Crystal; Symmetry; Case; Functional; Remark; E_form [eV]
trigonal TiPt3Se8; #164; neutral F interstitial (F_i), 36-atom cell, chemical potentials of the pure elements; r²SCAN; doubtful: it includes the strain energy of another functional's geometry; -1.83
scheelite-type YVO4; I41/a; neutral Y vacancy, 24-atom cell, from the pure elements; r²SCAN; -; 15.77